DFT results

At the r²SCAN level, the (010) surface of CeMg2Rh in Cmcm shows a surface energy of 0.90 J/m². According to r²SCAN, MgSnO3 in Cmcm has a computed band gap of 2.81 eV. Experimentally, MgSnO3 (phase not stated) has an optical gap of 3.38 eV (film, direct allowed, spray-deposited from 1:1 Mg:Sn solution, annealed at 500 C, Tauc plot). According to r²SCAN, the (011) surface of La3BiO7 in Cmcm has a surface energy of 0.80 J/m². According to r²SCAN, Hg15Cd16NiO16Se16 in P1 has a formation energy of -0.64 eV per atom. At the r2SCAN+rVV10 level, LaCuO3 in R-3c shows a computed least direct gap of 0.91 eV and a computed band gap with spin-orbit coupling of 0.43 eV. According to r2SCAN+rVV10, Ba6CeO8 in Fm-3m has a bulk modulus of 77 GPa. According to r2SCAN+U, MgSc7Cr8Te8O48 in P-1 has a formation energy of -2.27 eV per atom. At the r²SCAN level, a MnNi4Ga3(100) slab in P4/mmm shows a surface energy of 1.42 J/m². According to derived from HSE06, and from the study of self-trapping (r2SCAN, with the carrier's self-interaction removed), with any spin-orbit correction, Na4TiO4 in Cmcm has a computed band gap, with any spin-orbit shift, less the depth of the self-trapped hole's level of 3.29 eV. According to r2SCAN+rVV10, Ge3Se4 in C2/m has a volume of 22.6 Å³ per atom. At the r²SCAN level, boron dissolved at low concentration in ZrAl4C4 in P-3m1 shows a heat of solution of B on C's site of 0.87 eV, a heat of solution of B on C's site at saturation of 1.39 eV and a change of volume by one atom of B on C's site of 4.0 Å³. According to r²SCAN, a NaCuTe(0001) slab in P63/mmc has a surface energy of 0.39 J/m².